Task: estimate the PBEsol+DMFT result for orthorhombic PtFeBaP₂ (F222) (uniaxial strain ∥ [110]: -3%).
Answer: largest lasting moment of a d shell in the paramagnet 0.561 μB, largest instantaneous moment of a d shell 1.813 μB and mass enhancement of the quasiparticles 1.343

Task: estimate the optB88-vdW result for orthorhombic Ni₃Tl₂Se₄ (Fmmm) (shear strain of +1.2% between the [010] and [100] directions).
Answer: energy relative to the unstrained cell 0.172 meV/atom and shear stress 0.194 GPa

Q: What does PBEsol give for CsICl6 (R-3) (-4.5% biaxial strain in the (0001) plane)?
A: The volume is 28 Å³ per atom.

Q: What does CHGNet 0.3.0 (machine-learned potential) give for Y3VO6 (R3)?
A: The volume is 14 Å³ per atom.

Task: estimate the HSE06 result for Sr4PSbICl (P-1) (P2/m order).
Answer: theoretical band gap 1.7 eV

Q: What does HSE06 give for orthorhombic TaTi₃CN (Amm2)?
A: The theoretical band gap is 0.0 eV.

Task: estimate the HSE06+D3 result for monoclinic C₄H₈CuN₂O₄ (P2₁/c).
Answer: largest spin moment on one atom 0.705 μB

Task: estimate the SCAN result for cubic AuNi₄Ti (F4̄3m) (external pressure of 7.5 GPa).
Answer: density of states within about 0.2 eV of the Fermi level 0.590 states/eV per atom

Q: What does OFR2 give for orthorhombic Al₃InP₄ (Amm2) (+1% biaxial strain parallel to (100))?
A: The volume is 22 Å³ per atom.

Task: estimate the HSE06 result for cubic PtFeBa₂O₆ (Fm3̄m) (+0.8% biaxial strain parallel to (110)).
Answer: theoretical band gap 0.0 eV

Task: estimate the optB86b-vdW result for CrCo2Sn (Fm-3m) (on the lattice of CrRh2Sn).
Answer: density of states within about 0.2 eV of the Fermi level 0.816 states/eV per atom, mean Fermi velocity 1.776 10⁵ m/s, spin polarisation near the Fermi level 78.26 % and largest spin moment on one atom 2.474 μB

Task: estimate the r2SCAN result for tetragonal Pt₁₀Mn₂AsP (I4/mmm) (antiferromagnetic order between adjacent (101) planes).
Answer: density 16.58 g/cm³ and mean distance to the nearest neighbour 2.552 Å

Q: What does HSE06+D3 give for monoclinic NbSeBr₂ (C2) (remark: doubtful)?
A: The hole mass (harmonic mean over directions) is 0.947 m_e.

Q: What does r2SCAN give for Sn2Hg2SeTe3 (R-3m)?
A: The energy of formation is -0.2 eV per atom.

Q: What does SCAN give for TaCoAgAl (F-43m) (on the lattice of TaRuAgAl)?
A: The net moment is 0.3 μB per atom.

Q: What does BEEF-vdW give for tetragonal PdFe₄Sc₅ (P4/mmm) (remark: doubtful: it includes the strain energy of another functional's geometry)?
A: The energy of formation is -0.2 eV per atom.

Q: What does SOGGA give for monoclinic NiCu₂SrF₈ (P2/m) (remark: not the ground state)?
A: The net moment is 0.3 μB per atom.

Task: estimate the rev-vdW-DF2 result for TaW3S5Te3 (P3m1).
Answer: volume 21 Å³ per atom

Q: What does SCAN give for tetragonal PdPt₄LiSb (P4/mmm)?
A: The density of states within about 0.2 eV of the Fermi level is 0.580 states/eV per atom.

Q: What does rev-vdW-DF2+SOC give for Sc4WMn5 (P4/mmm)?
A: The net moment is 0.5 μB per atom.

Task: estimate the optB88-vdW result for orthorhombic ScCuMg₂S₄ (Amm2) (remark: doubtful: it includes the strain energy of another functional's geometry).
Answer: energy relative to the I-42m order 52.85 meV/atom

Task: estimate the LDA result for rhombohedral Al₅PSb₄ (R3m) (+1.5% biaxial strain parallel to (0001)) (remark: doubtful: the gap is so narrow that the bands may be inverted).
Answer: mean electron mass 0.12 electron masses

Task: estimate the M06-HF result for cubic Al₃ScN₄ (P4̄3m).
Answer: theoretical band gap 10.0 eV

Q: What does r2SCAN give for trigonal Nb₃Si₅C₈ (P3m1) (uniaxial strain ∥ [11̄00]: -1.2%)?
A: The volume is 12 Å³ per atom.

Task: estimate the r2SCAN result for trigonal K₂CsCl₃ (P3̄m1).
Answer: elastic constant C33 25.83 GPa, elastic constant C44 14.01 GPa, Poisson's ratio (Hill average) 0.283, longitudinal speed of sound in a polycrystal 3.382 km/s, transverse speed of sound in a polycrystal 1.860 km/s and elastic Debye temperature 189.3 K

Task: estimate the HISS result for rhombohedral Mn₂MgC (R3m).
Answer: net moment 2.0 μB per atom

Task: estimate the r2SCAN result for tetragonal Ru₆TiScB (I4̄m2) (remark: doubtful: two programs disagree under PBEsol).
Answer: refractive index at 589 nm 4.329

Q: What does r2SCAN give for tetragonal AgCaTeF (P4/nmm) (uniaxial strain ∥ [001]: -0.5%) (remark: doubtful)?
A: The hole mass (harmonic mean over directions) is 0.507 m_e.

Task: estimate the MACE-MPA-0 (machine-learned potential) result for tetragonal Co₂ZrY (P4/mmm).
Answer: elastic constant C44 32.98 GPa, Poisson's ratio (Hill average) 0.330, longitudinal speed of sound in a polycrystal 4.843 km/s, transverse speed of sound in a polycrystal 2.439 km/s and elastic Debye temperature 313.2 K

Q: What does r²SCAN+rVV10 give for NaSO4 (P-1) (remark: doubtful: it includes the strain energy of another functional's geometry)?
A: The energy of formation is -1.6 eV per atom.

Q: What does PET-OMat-S (machine-learned potential) give for trigonal V₂Ag₂MgBaO₈ (P3̄)?
A: The shear modulus (Hill average) is 27.47 GPa, the Young's modulus (Hill average) is 73.87 GPa, the elastic constant C11 is 134.7 GPa, the elastic constant C12 is 74.37 GPa, the elastic constant C13 is 51.80 GPa and the elastic constant C33 is 102.0 GPa.

Q: What does r2SCAN give for rhombohedral HgCdS₂ (R3m) (+0.75% biaxial strain parallel to (101̄0))?
A: The volume is 26 Å³ per atom.